Simulation summary

| Crystal | Space group | System | Theory | Calculated E_gap [eV] | observed |
|---|---|---|---|---|---|
| AlB2N2P | P3m1 | -1% (0001) biaxial strain | DFT (PBEsol) | 0.0 | - |
| α-AlF3 | - | with the lattice vectors of GaF3 | HSE06@PBE | 9.8 | unstrained AlF3 (R-3c): band gap = 11.0 eV (approximate value) |